At the r²SCAN with HSE06 band edges level, N vacancy in Ca4(CN2)N2 (space group Pnma) (site 4c at 0.5 0.25 0.62) (remark: further charges may be stable) shows an emission linewidth at room temperature for electron capture by the +2 charge state of 0.42 eV.
At the r²SCAN+rVV10 with HSE06 band edges level, antisite Cd on the K sublattice in tetragonal KCdSb (space group P4/nmm, no. 129) shows a number of unpaired electrons (q = +1) of 0.00, a number of unpaired electrons (q = 0) of 1 and a number of unpaired electrons (q = -1) of 0.00.
According to r²SCAN+rVV10, the α-lead monoxide (103) surface (space group P4/nmm, no. 129) (top layer Pb, then O) has an isotropic surface stress f (tensile positive) of 0.2 N/m.
According to r²SCAN, dilute B replacing Si in orthorhombic TiNiSi (space group Pnma, no. 62) (remark: with a chemical potential of -1.8 eV for the replaced atom) has a solution enthalpy referenced to the pure solute element of -0.79 eV.
At the r²SCAN with HSE06 band edges level, Tm on Sm's site in Sm2Ti2O5S2 (space group I4/mmm) (remark: 4f levels left out) shows a (0/+) donor level above the valence band of 0.10 eV and a donor ionization energy (0/+) of 1.87 eV.
According to r²SCAN, the orthorhombic Sr2PO3N (001) surface (space group Pnma, no. 62) (top layer Sr, then 2 O) has an E_surf of 0.91 J m⁻².
At the r²SCAN level, a neutral Ni-site vacancy in triclinic CoNi7Si8 (space group P-1, no. 2) (under Ni-rich conditions, 2i site with fractional coordinates 0.29, 0.6, 0.38) shows a ΔEf of 2.08 eV.
At the HSE06 level, the triclinic Y5GaS9 (010) surface (space group P-1, no. 2) (top layer Y, then Ga, from the bulk band edges) shows a conduction band minimum below the vacuum level of 2.38 eV.